DFT (r2SCAN) run on Rb3RhO4 [#139] (remark: the magnetic order is undecided) finished: net magnetic moment = 0.00 μB/atom
DFT (r2SCAN) run on NdN [Fm-3m] (remark: 4f moments left out) finished: net magnetic moment = 0.00 μB/atom; vs experimental value: saturation moment per atom = 1.55 μB (NaCl type, 0 K)
DFT (r2SCAN) run on KBaFe4As4 [Cmmm] finished: net magnetic moment = 0.00 μB/atom
DFT (r2SCAN) run on SrMnCuAs2 [#119] finished: net magnetic moment = 0.80 μB/atom